## hydroxylated α-cristobalite SiO2(101) with 4.9 single silanols per nm², reaction O-Mo(NtBu)2(NMe2)* + H2S → O-Mo(NtBu)2(SH)* + HNMe2 (co-reactant's ligand exchange; following O-H* + Mo(NtBu)2(NMe2)2 → O-Mo(NtBu)2(NMe2)* + HNMe2; the grafted Mo is bonded to one O of the surface), A = 1.63 nm² per surface cell
r2SCAN+rVV10 results
length of the new Mo-S bond in the product: 2.37 Å
length of the new H-O bond in the product: 0.96 Å